Simulation summary

Within DFT-r2SCAN, the (101) surface of Hf2Ti2C3 (C2/m) is found to have a γ_surf of 2.08 J m⁻².
Within DFT-r2SCAN, the (111) surface of Zr2Ru5Si3 (Cmc21) is found to have a γ_surf of 2.39 J m⁻².
Within DFT-r2SCAN, a rock-salt lanthanum nitride(100) slab (Fm-3m) is found to have a γ_surf of 0.60 J m⁻².
Within r2SCAN+rVV10, a C4N4S3(012) slab (Pbcn) is found to have a γ_surf of 0.19 J m⁻².
Within DFT-r2SCAN, the (0001) surface of TaAu2 (P6/mmm) is found to have a γ_surf of 1.61 J m⁻².
The (100) surface of spinel ZnIn2O4 (Fd-3m) was studied in DFT-r2SCAN, where its γ_surf equals 1.15 J m⁻².
Within r2SCAN+rVV10, a Hg2CdS3(33-1) slab (Cc) is found to have a γ_surf of 0.44 J m⁻².
a Mn2Fe7(01-16) slab (P-3m1) was studied in DFT-r2SCAN, where its γ_surf equals 2.27 J m⁻².
Within DFT-r2SCAN, a Mn6Co6Ga3Ge(11-26) slab (R-3m) is found to have a γ_surf of 2.03 J m⁻².
Within r2SCAN+rVV10, a cubic perovskite potassium calcium chloride(310) slab (remark: perhaps lowered by a distortion) is found to have a γ_surf of 0.33 J m⁻².
Within DFT-r2SCAN, a Ta2BeSi(10-1) slab (P2_1/m) is found to have a γ_surf of 3.12 J m⁻².
a C4S2F12(10-4) slab (P2_1/c) was studied in r2SCAN+D4, where its γ_surf equals 0.11 J m⁻².
Within DFT-r2SCAN, a Li2MgSi(321) slab (P-43m) (remark: perhaps lowered by a distortion) is found to have a γ_surf of 0.84 J m⁻².
a BaPd2InSn(102) slab (P4/nmm) was studied in DFT-r2SCAN, where its γ_surf equals 0.81 J m⁻².
a Ca2NiWO6(011) slab (P2_1/c) was studied in r2SCAN+U, where its γ_surf equals 1.28 J m⁻².
Within DFT-r2SCAN, a SrAu3Ge(101) slab (P4/nmm) is found to have a γ_surf of 0.74 J m⁻².
Within DFT-r2SCAN, a Sm2FeGe4(001) slab (Amm2) is found to have a γ_surf of 1.16 J m⁻².
Within DFT-r2SCAN, a B2 iron rhodium(211) slab is found to have a γ_surf of 2.34 J m⁻².
The (001) surface of Al5Si (Cmmm) was studied in DFT-r2SCAN, where its γ_surf equals 0.98 J m⁻².
Within DFT-r2SCAN, a MnFeB3(131) slab (Cmcm) is found to have a γ_surf of 1.87 J m⁻².
a Rb2Lu4Cu4S9(001) slab (C2/m) was studied in DFT-r2SCAN, where its γ_surf equals 0.50 J m⁻².
a Cu3Ru4O12(100) slab (Im-3) was studied in DFT-r2SCAN, where its γ_surf equals 1.41 J m⁻².
an YNi3(10-11) slab (R-3m) was studied in DFT-r2SCAN, where its γ_surf equals 1.85 J m⁻².
The (101) surface of VNiGe (Pnma) was studied in DFT-r2SCAN, where its γ_surf equals 2.00 J m⁻².
a MnNiRhIn(111) slab (F-43m) was studied in DFT-r2SCAN, where its γ_surf equals 1.81 J m⁻².
a MnIn4(321) slab (Im-3m) was studied in DFT-r2SCAN (remark: perhaps lowered by a distortion), where its γ_surf equals 0.75 J m⁻².
a MnBe3(211) slab (P4/mmm) was studied in DFT-r2SCAN, where its γ_surf equals 2.73 J m⁻².
Within DFT-r2SCAN, a TaTc(211) slab (Pm-3m) is found to have a γ_surf of 3.42 J m⁻².
Within DFT-r2SCAN, an In2Sn3S7(101) slab (P2_1/m) is found to have a γ_surf of 0.20 J m⁻².
a Na2AgF4(11-2) slab (P2_1/c) was studied in DFT-r2SCAN, where its γ_surf equals 0.38 J m⁻².
Within r2SCAN+rVV10, a Ba5Bi2O2(11-1) slab (C2/m) (remark: perhaps lowered by a distortion) is found to have a γ_surf of 0.55 J m⁻².
Within DFT-r2SCAN, a Zr3Al3C5(0001) slab (P6_3/mmc) is found to have a γ_surf of 1.78 J m⁻².